* monoclinic hafnium(IV) oxide, La_Hf-Zr_Hf pair, M_tot = 3 μ_B at q = +2, M_tot = 2 μ_B at q = +1: DD-r2SCAN (remark: from an extrapolated curve; such values missed their lab check) structural relaxation energy of the q = +2 state from the atomic positions of the q = +1 state 1.10 eV, Huang–Rhys factor on the q = +2 potential energy surface, starting from the q = +1 structure 35
* hafnium zirconate (Pc, #7), N_i, total magnetic moment 1 μB for q = +4 and 0 μB for q = +3, metastable configuration at q = +3: DFT-HSE06 (remark: one charge is never the lowest (negative U); an unsure charge correction; from an extrapolated curve; such values missed their lab check) structural relaxation energy of the q = +4 state from the atomic positions of the q = +3 state 1.62 eV, Huang–Rhys factor on the q = +4 potential energy surface, starting from the q = +3 structure 43